WGeTa (I4mm)
functional: SevenNet-l3i5 (machine-learned potential)
V/N: 16.4 Å³ per atom